DFT results

Calculations on Ti6CoIr5 (space group Cmmm) with r²SCAN yield a number of electrons in occupied 3d states per Ti atom of 2.8, a Ti 3d-band center vs. EF (occupied states) of -2.95 eV, a number of electrons in occupied 3d states per Co atom of 7.7, a Co 3d-band center vs. EF (occupied states) of -2.76 eV, a number of electrons in occupied 5d states per Ir atom of 8.0 and an Ir 5d-band center vs. EF (occupied states) of -3.91 eV.
With r²SCAN, we obtain for LaCoP (space group I41md) a number of electrons in occupied 5d states per La atom of 2.2, a number of electrons in occupied 4f states per La atom of 0.2, a La 4f-band center vs. EF (occupied states) of -1.99 eV, a number of electrons in occupied 3d states per Co atom of 7.8, a Co 3d-band center vs. EF (occupied states) of -2.24 eV and a number of electrons in occupied 3p states per P atom of 3.9.
With r²SCAN, we obtain for K2NaMgF6 (space group Fm-3m) a number of electrons in occupied 3p states per K atom of 6.0, a K 3p-band center vs. EF (occupied states) of -9.51 eV, a number of electrons in occupied 2p states per F atom of 5.7 and a F 2p-band center vs. EF (occupied states) of -1.05 eV.
Calculations on K6Te2Se (space group Immm) with r2SCAN+rVV10 yield a number of electrons in occupied 4p states per Se atom of 5.4 and a VBM-referenced center of mass of the occupied Se 4p partial DOS of -0.32 eV.
Calculations on Ba2AgUO6 (space group C2/m) with r²SCAN yield a number of electrons in occupied 4d states per Ag atom of 9.4, a VBM-referenced center of mass of the occupied Ag 4d partial DOS of -3.33 eV, a number of electrons in occupied 5p states per Ba atom of 5.9, a VBM-referenced center of mass of the occupied Ba 5p partial DOS of -11.61 eV, a number of electrons in occupied 6d states per U atom of 1.8 and a VBM-referenced center of mass of the occupied U 6d partial DOS of -3.90 eV.
With r2SCAN+U, we obtain for AcNiTcO6 (space group P312) a number of electrons in occupied 4d states per Tc atom of 4.1, a VBM-referenced center of mass of the occupied Tc 4d partial DOS of -5.54 eV, a number of electrons in occupied 2p states per O atom of 4.8 and a VBM-referenced center of mass of the occupied O 2p partial DOS of -3.02 eV.
Calculations on La4CoNi2 (space group C2/m) with r²SCAN yield a number of electrons in occupied 3d states per Ni atom of 8.8 and a Ni 3d-band center vs. EF (occupied states) of -2.10 eV.
Calculations on ScMn3C2 (space group Amm2) with r²SCAN yield a number of electrons in occupied 3d states per Sc atom of 1.9, a Sc 3d-band center vs. EF (occupied states) of -2.48 eV, a number of electrons in occupied 3d states per Mn atom of 5.6, a Mn 3d-band center vs. EF (occupied states) of -2.65 eV, a number of electrons in occupied 2p states per C atom of 3.5 and a C 2p-band center vs. EF (occupied states) of -4.64 eV.
With r²SCAN, we obtain for La4FeRu3As4O4 (space group P-4m2) a number of electrons in occupied 2p states per O atom of 4.7 and an O 2p-band center vs. EF (occupied states) of -4.07 eV.
Calculations on LiMoCl6 (space group P1) with r2SCAN+U+rVV10 yield a number of electrons in occupied 4d states per Mo atom of 4.4, a number of electrons in occupied 3p states per Cl atom of 5.3 and a VBM-referenced center of mass of the occupied Cl 3p partial DOS of -2.25 eV.
Calculations on C16H11NO2 (space group P-1) with r2SCAN+rVV10 yield a number of electrons in occupied 2p states per C atom of 2.7, a VBM-referenced center of mass of the occupied C 2p partial DOS of -4.95 eV, a number of electrons in occupied 1s states per H atom of 0.7, a VBM-referenced center of mass of the occupied H 1s partial DOS of -6.15 eV, a number of electrons in occupied 2p states per O atom of 4.6 and a VBM-referenced center of mass of the occupied O 2p partial DOS of -3.88 eV.
With r2SCAN+U, we obtain for CuFeRhO4 (space group P4122) a number of electrons in occupied 2p states per O atom of 5.1 and a VBM-referenced center of mass of the occupied O 2p partial DOS of -4.45 eV.